First-principles data

With Kwant, on bands from HSE06 with spin-orbit coupling, we obtain for N3VZn2 (space group Cmc2_1) (remark: or more, for an indirect gap, without phonons) a zero-bias specific tunnel resistance of 5 log₁₀ of Ω cm².